Simulation summary

Crystal	Space group	Case	Method	Result
orthorhombic ZrHf2S	#63	-	PBEsol	N(E) within ~0.4 eV of E_F 0.605 states/eV per atom; Hill shear modulus 64.50 GPa; Young's modulus (Voigt–Reuss–Hill average) 167.2 GPa; Poisson's ratio (Voigt–Reuss–Hill average) 0.296; longitudinal acoustic velocity (polycrystalline average) 4.537 km s⁻¹; polycrystalline transverse sound velocity 2.441 km s⁻¹
ScBr3	-	Se substituting for Br in a sheet, 4.17% Se	PBEsol	electron affinity (EA) 6.16 eV